First-principles data

Task: estimate the BLYP result for Cl3 I1 O8 Rb4 (space group Imm2, no. 44) (remark: doubtful: it includes the strain energy of another functional's geometry).
Answer: alloy formation enthalpy from the Cmcm parent compounds RbO2Cl and RbO2I 9.541 meV/atom